Within r2SCAN ΔSCF on r2SCAN+rVV10 geometries, a C atom (in C2H6Al; bonded to 3 H and Al; C-Al 1.98 Å) of the adsorbed product of the step AlMe3 → AlMe2* + Me* on TiO₂(110) (rutile, clean surface) (surface coverage 0.87 nm⁻²) (remark: not checked against measurements; the product may have lower forms) is found to have a C 1s CLS (reference: C bonded to 3 H and Al in TMAl gas) of -0.74 eV, an initial-state C 1s binding-energy shift vs. C bound to 3 H and Al in gas-phase trimethylaluminum of 0.65 eV and a ΔBE_final(C 1s) vs. gas-phase AlMe3, C with 3 H and Al neighbours of -1.39 eV.
Within r2SCAN ΔSCF, C on O's site next to Ta on Hf's site in HfZrO4 (space group Pc) (polar orthorhombic phase, Hf and Zr in alternate (001) planes, charge -3, on the O site with 2 Hf at 2.13 to 2.25 Å and 2 Zr at 2.13 to 2.26 Å, atom: C with 1 Ta at 1.98 Å, 2 Zr at 2.14 to 2.17 Å and 1 Hf at 2.20 Å, part of the defect) (remark: such values missed their lab check) is found to have a C 1s binding energy minus that of carbon substituting for oxygen in charge state -2 of 0.36 eV, a C 1s initial-state CLS vs. C_O (q = -2) of 0.38 eV and a final-state screening term in ΔE_B(C 1s) relative to C_O(q = -2) of -0.02 eV.